Calculated properties

According to r2SCAN+rVV10, Pca2₁ HfO2 with 6.25% La on cation sites and 3.12% F on anion sites (unstressed, disorder represented by a single Hf30La2O62F2 quasirandom cell) has a crystal volume per cation-sublattice site of 33.97 Å3 and a mean anion polar displacement (fluorite reference) of 0.275 angstrom.